When the (010) surface of YZrSe3 (P21/m) (3.8 Å film) is calculated with r2SCAN, the average nearest-neighbour interatomic distance is 2.613 Å, the vertical distance between the film's topmost and bottommost nuclei is 3.428 Å and the minimum distance between any two atoms is 2.563 Å. When the (101) surface plane of Zr$_{5}$NiZn$_{4}$ (P4/mmm) (9.6 Å film) is calculated with r2SCAN, the average nearest-neighbour interatomic distance is 2.739 Å, the vertical distance between the film's topmost and bottommost nuclei is 9.547 Å and the minimum distance between any two atoms is 2.503 Å. When the (110) surface plane of CoNi$_{2}$B (Cmcm) (5.2 Å film) is calculated with PBEsol, the average nearest-neighbour interatomic distance is 1.954 Å, the vertical distance between the film's topmost and bottommost nuclei is 4.266 Å and the minimum distance between any two atoms is 1.920 Å. We ran r2SCAN on the (010) surface of Mg2ZrIr3 (Cmmm) (13.4 Å film) and found that its average nearest-neighbour interatomic distance is 2.670 Å, its vertical distance between the film's topmost and bottommost nuclei is 11.68 Å and its minimum distance between any two atoms is 2.607 Å. We ran r2SCAN on the (100) surface plane of HfZrSn (P4/nmm) (10.2 Å film) and found that its average nearest-neighbour interatomic distance is 2.954 Å, its vertical distance between the film's topmost and bottommost nuclei is 8.553 Å and its minimum distance between any two atoms is 2.872 Å. When the (110) surface plane of Mg$_{4}$La$_{5}$Al (P4/mmm) (8.2 Å film) is calculated with r2SCAN, the average nearest-neighbour interatomic distance is 3.305 Å, the vertical distance between the film's topmost and bottommost nuclei is 5.630 Å and the minimum distance between any two atoms is 3.102 Å. We ran PBEsol on the (110) surface of GdCu2In (Fm-3m) (4.6 Å film) and found that its average nearest-neighbour interatomic distance is 2.695 Å, its vertical distance between the film's topmost and bottommost nuclei is 2.836 Å and its minimum distance between any two atoms is 2.655 Å. When the (100) surface plane of Mo$_{3}$IrPt$_{2}$ (P2/m) (4.9 Å film) is calculated with r2SCAN, the average nearest-neighbour interatomic distance is 2.671 Å, the vertical distance between the film's topmost and bottommost nuclei is 3.020 Å and the minimum distance between any two atoms is 2.642 Å. When the (100) surface plane of MnFeAl (P4/nmm) (5.6 Å film) is calculated with PBEsol, the average nearest-neighbour interatomic distance is 2.380 Å, the vertical distance between the film's topmost and bottommost nuclei is 4.359 Å and the minimum distance between any two atoms is 2.308 Å. We ran r2SCAN on the (100) surface plane of Ni$_{3}$Ge (I4/mmm) (5.4 Å film) and found that its average nearest-neighbour interatomic distance is 2.407 Å, its vertical distance between the film's topmost and bottommost nuclei is 3.722 Å and its minimum distance between any two atoms is 2.375 Å. When the (110) surface plane of CaYPt$_{2}$ (Fm$\bar{3}$m) (7.3 Å film) is calculated with r2SCAN, the average nearest-neighbour interatomic distance is 2.905 Å, the vertical distance between the film's topmost and bottommost nuclei is 5.385 Å and the minimum distance between any two atoms is 2.835 Å. When the (11$\bar{2}$0) surface plane of ScZnIn (P6$_{3}$mc) (4.5 Å film) is calculated with r2SCAN, the average nearest-neighbour interatomic distance is 2.830 Å, the vertical distance between the film's topmost and bottommost nuclei is 2.862 Å and the minimum distance between any two atoms is 2.827 Å.